DFT results

crystal	system	theory	remark	passivation reaction energy (negative if exothermic) exchanging atoms with Si and tetragonal In (Fermi level at mid-gap of InP) [eV]
In dangling bond (backed by two P and one O) with Si in place of the In near the interface of Al2O3 on In-terminated InP(001)	distance into InP from interface 1: 0.4 Å (upper cation-terminated (001) face of InP, Al₂O₃ overlayer)	HISS	one site in one model; includes a wider rearrangement of the stack; the defect moves or rebonds away from this site; a hybrid's energy for a metal is a doubtful reference; not checked against measurements	0.78